{"formula": "fcc La", "sg": "Fm-3m", "case": "(001) surface, 15.4 Å film", "xc": "r²SCAN", "density of states within about 0.2 eV of the Fermi level [states/eV per atom]": 1.673}
{"formula": "Al2CuNi", "sg": "P4/mmm, no. 123", "xc": "PBE", "density of states within about 0.2 eV of the Fermi level [states/eV per atom]": 0.224, "mean Fermi velocity [10⁵ m/s]": 8.809}
{"formula": "HfSeTe", "sg": "P3m1, no. 156", "case": "atomically thin sheet, 2 layers", "xc": "PBE+D3(BJ)", "density of states within about 0.2 eV of the Fermi level [states/eV per atom]": 0.217}
{"formula": "Au5Li2", "sg": "C2/m, no. 12", "case": "(110) slab, 8.0 Å film", "xc": "PW91", "remark": "doubtful", "density of states within about 0.2 eV of the Fermi level [states/eV per atom]": 0.273}
{"formula": "PdNiSi2", "sg": "Pmn21", "case": "(100) surface, 11.9 Å film", "xc": "LDA", "density of states within about 0.2 eV of the Fermi level [states/eV per atom]": 0.392}
{"formula": "Cu3Au-type MnPt3", "case": "(111) slab, 6.8 Å film", "xc": "PBE", "density of states within about 0.2 eV of the Fermi level [states/eV per atom]": 1.086, "spin polarisation near the Fermi level [%]": -7.75, "largest spin moment on one atom [μB]": 4.016}
{"formula": "BInP2", "sg": "R3m, no. 160", "xc": "LDA", "density of states within about 0.2 eV of the Fermi level [states/eV per atom]": 0.101}
{"formula": "CrNbP2W2", "sg": "P4mm, no. 99", "xc": "r²SCAN", "density of states within about 0.2 eV of the Fermi level [states/eV per atom]": 0.449}
{"formula": "Ag", "sg": "Fm-3m, no. 225", "xc": "PBE", "remark": "doubtful", "density of states within about 0.2 eV of the Fermi level [states/eV per atom]": 0.276}
{"formula": "C2MoTa", "sg": "P-6m2, no. 187", "xc": "PBEsol", "density of states within about 0.2 eV of the Fermi level [states/eV per atom]": 0.516, "mean Fermi velocity [10⁵ m/s]": 3.709, "shear modulus (Hill average) [GPa]": 191.9, "Young's modulus (Hill average) [GPa]": 484.4, "elastic constant C11 [GPa]": 568.8, "elastic constant C12 [GPa]": 227.2}
{"formula": "Al2CuIr", "case": "(110)-oriented film, about 8 Å thick, with Ti for the outermost Al", "xc": "PBEsol", "density of states within about 0.2 eV of the Fermi level [states/eV per atom]": 0.619, "spin polarisation near the Fermi level [%]": 3.99, "largest spin moment on one atom [μB]": 0.071}
{"formula": "ZrTiSi4", "sg": "Pmmn", "case": "(010) surface, 5.4 Å film", "xc": "PBEsol", "remark": "doubtful", "density of states within about 0.2 eV of the Fermi level [states/eV per atom]": 0.484}
{"formula": "HfTaTe4", "sg": "P2/m, no. 10", "case": "atomically thin sheet, 1 layer", "xc": "PBE+rVV10L", "density of states within about 0.2 eV of the Fermi level [states/eV per atom]": 0.527}
{"formula": "ordered Hf0.2Zr0.8N", "sg": "I4/m, no. 87", "xc": "vdW-DF-C09", "density of states within about 0.2 eV of the Fermi level [states/eV per atom]": 0.312}
{"formula": "Br2Pd", "sg": "R-3m, no. 166", "xc": "rev-vdW-DF2", "density of states within about 0.2 eV of the Fermi level [states/eV per atom]": 1.634, "mean Fermi velocity [10⁵ m/s]": 2.333}
{"formula": "Ga2Zr3", "sg": "P4/mbm, no. 127", "case": "(100) slab, 3.6 Å film", "xc": "LDA", "density of states within about 0.2 eV of the Fermi level [states/eV per atom]": 1.586}